Computed values

| compound | symmetry | theory | remark | ΔE_mix vs. R-3m K2BaMo2O8 and R-3m K2BaW2O8 [meV/atom] |
|---|---|---|---|---|
| BaK2MoO8W | R3m, rhombohedral | HISS | doubtful: the cell and its end members may not have kept one structure | 0.141 |